r2SCAN+rVV10 run on α-cristobalite SiO2(101) surface with 4.9 single silanol groups/nm², reaction O-Zr(NEtMe)2(OH)* + H2O → O-Zr(NEtMe)(OH)2* + HNEtMe (co-reactant's ligand exchange; following O-H* + Zr(NEtMe)4 → O-Zr(NEtMe)3* + HNEtMe and then O-Zr(NEtMe)3* + H2O → O-Zr(NEtMe)2(OH)* + HNEtMe; the grafted Zr is bonded to one O and one OH of the surface), lateral cell size 1.63 nm² finished: highest occupied level of the slab (after the step, with any gaseous product gone, relative to vacuum) = -5.45 eV, lowest unoccupied level of the slab (after the step, with any gaseous product gone, relative to vacuum) = -1.41 eV, change in the cell's outward dipole (after the step, with any gaseous product gone, from the surface before the step) = 0.34 e Å